Simulation summary

single-silanol-terminated (101) surface of α-cristobalite SiO₂ with a hydroxyl density of 4.9 nm⁻², etch step (*O)SiF3 + HF(g) + MeOH(g) → *OH + CH3OH(g) + SiF4(g) (HF breaking the last Si-O back bond, with MeOH as the proton's relay; once the site has reacted with 2 HF), A_cell = 1.63 nm² by transition-state theory on HSE06-D3(BJ)//r²SCAN+rVV10 with a CCSD(T) cluster correction (remark: r2SCAN+rVV10 missed its lab check on barriers; the products lie above the transition state; the saddle may be that of another motion) → log₁₀[k(25 °C)/s⁻¹] for reaction from the adsorbed complex -0.1, log₁₀[k(250 °C)/s⁻¹] for reaction from the adsorbed complex 4.9, log₁₀[k(600 °C)/s⁻¹] for reaction from the adsorbed complex 7.5
clean 4H-SiC(112̄0), etch step CF3I(g) → CF2 (near the surface, with no covalent bond to it) + F (on 1 Si) + I (on 1 C and 1 Si) (CF3I breaking its C-I bond), 1.07 nm² slab cell by transition-state theory on HSE06-D3(BJ)//r²SCAN+rVV10 (remark: not checked against measurements) → log10 of the rate coefficient in s⁻¹ for crossing the activation barrier from the adsorbed state, 25 °C 4.8, log10 of the rate coefficient in s⁻¹ for crossing the activation barrier from the adsorbed state, 250 °C 8.0, log10 of the rate coefficient in s⁻¹ for crossing the activation barrier from the adsorbed state, 600 °C 9.7
(0001) facet of LaF₃, ligand transfer F* + TaCl5 → Cl* + TaFCl4, which hands Cl to a top La atom (originally bonded to 9 F), 1.33 nm² slab cell by transition-state theory on r²SCAN+rVV10 (remark: this method missed its lab check on barriers; a higher saddle may lie on the way; a lower path may exist; other bonds change too; the products lie above the transition state; the saddle may be that of another motion) → log10 of the rate coefficient in s⁻¹ for crossing the activation barrier from the adsorbed state, 150 °C 4.1, log10 of the rate coefficient in s⁻¹ for crossing the activation barrier from the adsorbed state, 250 °C 5.8, log10 of the rate coefficient in s⁻¹ for crossing the activation barrier from the adsorbed state, 350 °C 6.9
otherwise bare GaAs (110) face strained +1.5% parallel to the surface, reaction H* + H* → H2(g) (recombinative desorption) at two bonded surface atoms (Ga-H and As-H), in-plane supercell area 1.39 nm² by transition-state theory on HSE06-D3(BJ)//r²SCAN+rVV10 (remark: r2SCAN+rVV10 missed its lab check on barriers; a higher saddle may lie on the way) → log₁₀ of the first-order rate constant for barrier crossing at 400 °C, in s⁻¹ 2.7, log₁₀ of the first-order rate constant for barrier crossing at 550 °C, in s⁻¹ 4.6, log₁₀ of the first-order rate constant for barrier crossing at 700 °C, in s⁻¹ 5.9
otherwise clean pseudomorphic Si₀.₅Ge₀.₅(001)-2×1 on Si (−2.0% in-plane strain), reaction GaCH3* → Ga* + CH3* (decomposition of an adsorbed fragment; the group's CH3 moves to a surface Ge atom that is bonded to its site) bridging neighbouring atoms of two dimers in one row (Si and Si), in-plane supercell area 2.36 nm² by transition-state theory on HSE06-D3(BJ)//r²SCAN+rVV10 (remark: r2SCAN+rVV10 missed its lab check on barriers; one random arrangement of the alloy; the reference surface relaxed to a lower form) → log₁₀ of the first-order rate constant for barrier crossing at 400 °C, in s⁻¹ 4.2, log₁₀ of the first-order rate constant for barrier crossing at 600 °C, in s⁻¹ 6.2, log₁₀ of the first-order rate constant for barrier crossing at 800 °C, in s⁻¹ 7.4, log₁₀ of the first-order rate constant for barrier crossing at 1000 °C, in s⁻¹ 8.3
Ge(100) (2×1) surface with two H per dimer, one on each dimer atom, reaction Ge-H* + AlCl3 → Ge-AlCl2* + HCl (ligand exchange on a hydrogen-ended surface), in-plane supercell area 1.28 nm² by transition-state theory on r²SCAN+rVV10 (remark: not checked against measurements; a higher saddle may lie on the way; other bonds change too; the products lie above the transition state) → lg(k/s⁻¹), adsorbed state → TS, at 300 °C 1.9, lg(k/s⁻¹), adsorbed state → TS, at 400 °C 3.6
β-Si₃N₄(0001) with surface group densities of 6.0 nm⁻² for NH₂ and 6.0 nm⁻² for NH, etch step (*N)2(*NH)ZrF + HF(g) → (*N)2ZrF2···*NH2 (HF adding across the Zr-N back bond (to *NH); Zr in place of the reacting Si atom; the site also has a dative bond to *NH), A_cell = 1.50 nm² by transition-state theory on HSE06-D3(BJ)//r²SCAN+rVV10 with a ωB97M-V cluster correction (remark: r2SCAN+rVV10 missed its lab check on barriers; this method's largest rise lies between other states) → log₁₀[k(25 °C)/s⁻¹] for reaction from the adsorbed complex 2.8, log₁₀[k(250 °C)/s⁻¹] for reaction from the adsorbed complex 7.3, log₁₀[k(600 °C)/s⁻¹] for reaction from the adsorbed complex 9.8
otherwise clean InSb(110) surface, reaction C2H5* → H* + C2H4(g) (β-hydride elimination; the group's β H atom goes to a surface Sb atom that is three or more bonds from its site) at two bonded surface atoms (In-C2H5 and bare Sb), in-plane supercell area 1.80 nm² by transition-state theory on RPBE//r²SCAN+rVV10 (remark: not checked against measurements; the products lie above the transition state; this method's largest rise lies between other states) → base-10 logarithm of the rate constant (s⁻¹) at 300 °C, with the start of the path as the reference state -1.1, base-10 logarithm of the rate constant (s⁻¹) at 400 °C, with the start of the path as the reference state 1.0, base-10 logarithm of the rate constant (s⁻¹) at 500 °C, with the start of the path as the reference state 2.5
bare bixbyite In2O3(111), etch step Br2(g) → Br (on 1 O) + Br (on 2 In) (Br2 breaking its Br-Br bond), 1.78 nm² cell by transition-state theory on rev-vdW-DF2//r²SCAN+rVV10 (remark: not checked against measurements; a barrierless path may exist; a lower path may exist) → log₁₀[k(25 °C)/s⁻¹] for reaction from the adsorbed complex 8.9, log₁₀[k(250 °C)/s⁻¹] for reaction from the adsorbed complex 10.4, log₁₀[k(600 °C)/s⁻¹] for reaction from the adsorbed complex 11.2
hydroxylated bixbyite Y2O3(111), with 3.1 bridging OH per nm², reaction O-H* + Y(MeCp)3 → O-Y(MeCp)2* + MeCpH (first ligand exchange), 1.94 nm² cell by transition-state theory on HSE06-D3(BJ)//r²SCAN+rVV10 (remark: r2SCAN+rVV10 missed its lab check on barriers; a higher saddle may lie on the way; the products lie above the transition state) → lg(k/s⁻¹), adsorbed state → TS, at 100 °C -0.4, lg(k/s⁻¹), adsorbed state → TS, at 200 °C 2.5, lg(k/s⁻¹), adsorbed state → TS, at 300 °C 4.3, lg(k/s⁻¹), adsorbed state → TS, at 400 °C 5.6
hydroxylated hexagonal-phase La₂O₃ (0001) (OH coverage = 10.0 nm⁻²), reaction O-TiCl3* + H2O → O-TiCl2(OH)* + HCl (co-reactant's ligand exchange; following O-H* + TiCl4 → O-TiCl3* + HCl; the grafted Ti is bonded to one O and two OH of the surface), in-plane supercell area 1.20 nm² by transition-state theory on HSE06-D3(BJ)//r²SCAN+rVV10 (remark: r2SCAN+rVV10 missed its lab check on barriers; the barrier may be largely the molecule's release from another site; the products lie above the transition state) → lg(k/s⁻¹), adsorbed state → TS, at 400 °C 6.9
H-saturated Si(100)-2×1 (two H per dimer, one on each Si), reaction Si-H* + InCl3 → Si-InCl2* + HCl (ligand exchange on a hydrogen-ended surface), A_cell = 1.18 nm² by transition-state theory on HSE06-D3(BJ)//r²SCAN+rVV10 with a ωB97M-V cluster correction (remark: not checked against measurements; a higher saddle may lie on the way; other bonds change too) → log10(k_f/s⁻¹) at 300 °C starting from the adsorbed pre-reaction complex 1.7, log10(k_f/s⁻¹) at 400 °C starting from the adsorbed pre-reaction complex 3.4
β2(2×4) reconstruction of otherwise bare InAs(001), reaction C2H5* → H* + C2H4(g) (β-hydride elimination; the group's β H atom goes to a surface As atom that is bonded to its site) at a threefold atom at the trench's edge and the dimer atom that it bears (In-C2H5 and bare As), in-plane supercell area 2.96 nm² by transition-state theory on r²SCAN+rVV10 (remark: not checked against measurements) → base-10 logarithm of the rate constant (s⁻¹) at 400 °C, with the start of the path as the reference state 3.7, base-10 logarithm of the rate constant (s⁻¹) at 550 °C, with the start of the path as the reference state 5.4, base-10 logarithm of the rate constant (s⁻¹) at 700 °C, with the start of the path as the reference state 6.5
otherwise clean GaN(101̄0) surface, reaction H* + H* → H2(g) (recombinative desorption) at two top atoms that face each other across a trough (Ga-H and N-H), in-plane supercell area 1.32 nm² by transition-state theory on RPBE//r²SCAN+rVV10 (remark: r2SCAN+rVV10 missed its lab check on barriers) → log₁₀ of the first-order rate constant for barrier crossing at 700 °C, in s⁻¹ 6.5, log₁₀ of the first-order rate constant for barrier crossing at 900 °C, in s⁻¹ 7.6, log₁₀ of the first-order rate constant for barrier crossing at 1100 °C, in s⁻¹ 8.4
hydroxylated HfO₂(001) of the monoclinic phase, with 7.6 bridging OH groups per nm², reaction O-H* + O-GaMe2* → (O)2GaMe* + CH4 (later ligand exchange; following O-H* + GaMe3 → O-GaMe2* + CH4; the grafted Ga is bonded to two O of the surface), A_cell = 1.06 nm² by transition-state theory on RPBE//r²SCAN+rVV10 (remark: r2SCAN+rVV10 missed its lab check on barriers; may be largely strain) → base-10 logarithm of the rate constant in s⁻¹ for crossing the activation barrier at 100 °C -6.2, base-10 logarithm of the rate constant in s⁻¹ for crossing the activation barrier at 200 °C -2.3, base-10 logarithm of the rate constant in s⁻¹ for crossing the activation barrier at 300 °C 0.2, base-10 logarithm of the rate constant in s⁻¹ for crossing the activation barrier at 400 °C 2.0
a-Al₂O₃ with 7.2 OH/nm², reaction O-H* + WF6 → O-WF5* + HF (first ligand exchange), in-plane supercell area 1.11 nm² by transition-state theory on rev-vdW-DF2//r²SCAN+rVV10 (remark: r2SCAN+rVV10 missed its lab check on barriers; one patch of a glass that a learned potential made; other bonds change too; the products lie above the transition state) → lg(k/s⁻¹), adsorbed state → TS, at 100 °C 8.6, lg(k/s⁻¹), adsorbed state → TS, at 200 °C 9.4, lg(k/s⁻¹), adsorbed state → TS, at 300 °C 9.8, lg(k/s⁻¹), adsorbed state → TS, at 400 °C 10.2